Computed values

beta-BeO, +3% isotropic strain within the (100) plane; mBEEF; electron band mass: 0.57 mₑ
trigonal Sn5Ge6C [P3m1, trigonal]; r²SCAN; electronic DOS in a window of about ±0.4 eV centered on the Fermi energy: 0.154 states/eV per atom